Simulation summary

Ag3Zn [Fm-3m, no. 225], no spin
functional: r2SCAN+rVV10
E_f: 0.02 eV atom⁻¹

TiTa2O7 [C2/c, no. 15], no spin
functional: r2SCAN+rVV10
mass density: 7.66 g/cm^3
cohesive energy: 7.34 eV atom⁻¹